crystal	case	theory	remark	¹⁷O A_iso [MHz]	¹⁷O dipolar hyperfine coupling T (A∥ = a_iso + 2T) [MHz]	¹⁷O quadrupole coupling constant [MHz]	Voronoi spin population of the atom [electrons]
monoclinic hafnium oxide	tin dopant on a hafnium site (SnHf), charge -1, spin 1/2, about C1 symmetry, nucleus: O with 3 Hf at 2.11 to 2.18 Å, 2.51 Å from the atom with the most spin	PBEsol on HSE06 geometries	this charge is never the stable one	-28.4	-6.02	0.85	0.050
α-quartz silica	beryllium dopant on a silicon site (BeSi), charge -1, spin 1/2, about C1 symmetry, nucleus: O with 2 Si at 1.62 Å, 2.66 Å from the atom with the most spin	DD-PBE0 on HSE06 geometries	-	-7.27	-1.77	-5.68	0.009